DFT results

1. orthorhombic Ti4La3SrO12 (Pmm2, no. 25), Cl_O (site 2 of 6), 1-in-24 replacement: r2SCAN meta-GGA density of states N(E) averaged over approximately EF ± 0.4 eV 0.429 states/eV per atom
2. LaTl5S4 (C2/m): HSE06 hybrid DFT average volume per atom 32.2 Å^3/atom
3. cubic Ti3Te (Pm-3m, no. 221), (111) face, d_slab = 11.8 Å: DFT-LDA WF 3.69 eV
4. tetragonal Ni2CoMo (I4/mmm, no. 139): WC density of states N(E) averaged over approximately EF ± 0.2 eV 1.015 states/eV per atom, ⟨vF⟩ 2.407 10⁵ m/s
5. cubic PtAl2In6O8 (Fm-3m, no. 225): DFT-LDA average volume per atom 14.0 Å^3/atom
6. monoclinic CuAl2 (P21/m, no. 11), (010) face, d_slab = 7.0 Å: HSE06 hybrid DFT computed band gap Eg 0.00 eV [experimental value: bulk CuAl2 (CuAl2 type, I4/mcm): band gap 0 eV (a metal, no gap)]
7. tetragonal PtCoMo6 (P4/mmm, no. 123), neutral Co_Mo (next to 2 Co, 8 Mo and 2 Pt), 32-atom supercell, referenced to the pure elements: GGA-PBEsol E_f -0.21 eV
8. rhombohedral Pd3C (R-3c, no. 167): r²SCAN+rVV10 (remark: doubtful: it includes the strain energy of another functional's geometry) enthalpy of formation 0.14 eV atom⁻¹
9. orthorhombic PdCaAs (Amm2, no. 38): SOGGA density of states N(E) averaged over approximately EF ± 0.4 eV 0.453 states/eV per atom
10. tetragonal Pd4Pt4Fe (I4/mmm, no. 139), (110) face, d_slab = 17.4 Å: GGA-PBEsol WF 5.24 eV
11. hexagonal Au2Nb (P6/mmm, no. 191), (10-10) face, d_slab = 4.0 Å: MACE-MPA-0 (machine-learned potential) surface energy 1.42 J/m²
12. tetragonal Pd2V3 (I4/mmm, no. 139), W_V (13-fold site), 1-in-15 replacement: r2SCAN meta-GGA energy of substitution 0.56 eV
13. tetragonal Pd5MnMg4 (P4/mmm, no. 123): r²SCAN+rVV10 (remark: not the ground state; doubtful) density of states N(E) averaged over approximately EF ± 0.2 eV 0.297 states/eV per atom
14. monoclinic Sn5BaTe6 (C2/m, no. 12): SevenNet-0 (machine-learned potential) (remark: without LO-TO splitting) maximum zone-center phonon frequency (no LO-TO splitting) 122 cm^-1
15. Ca2LaAgF8 (I4/mmm), neutral Ag-on-Ca antisite, 24-atom cell: GGA-PBEsol net magnetic moment of the simulation cell (spin only) 1 μ_B, highest spin moment of any atom 0.248 μ_B
16. tetragonal Ga2YSb (P4/mmm, no. 123), As_Sb, 1-in-8 replacement: r²SCAN-L energy of substitution -0.15 eV
17. orthorhombic KCuO2 (potassium cuprate(III)) (Cmcm, no. 63), (100) face, d_slab = 4.5 Å: r²SCAN+D3(BJ)-ATM E_vac − E_VBM 3.44 eV
18. Cs3ReO4 (I-42m), (100) surface, 16.8 Å film: HSE06 hybrid DFT E_vac − E_VBM 3.57 eV
19. Cr3Si-type PtMo3, Au_Pt, 1-in-8 replacement: MACE-MPA-0 (machine-learned potential) energy of substitution 1.21 eV
20. gamma-InSe (R3m), Ta substituting for In (site 2 of 2), 1 in 14: r²SCAN+rVV10 net magnetic moment of the simulation cell (spin only) 2 μ_B, highest spin moment of any atom 1.068 μ_B
21. monoclinic Cd2Ba2P2BrCl (Pm, no. 6): HSE06+D3(BJ) (remark: doubtful: it includes the strain energy of another functional's geometry) energy of mixing ΔE_mix (reference states: BaCdPCl and BaCdPBr, both in space group R3m) 1.680 meV atom⁻¹
22. Mg2CdZn2Te5 (I-4m2): r2SCAN meta-GGA computed band gap Eg 1.89 eV
23. ZrTa2Pt2Se10 (P3m1), neutral Cu interstitial, 45-atom cell, from the pure elements: rev-vdW-DF2 (remark: doubtful: it includes the strain energy of another functional's geometry) E_f 0.70 eV
24. YHfSb (P4/nmm), (001) surface, 8.1 Å film: LDA (VWN) (remark: doubtful: it includes the strain energy of another functional's geometry) surface energy 0.95 J/m²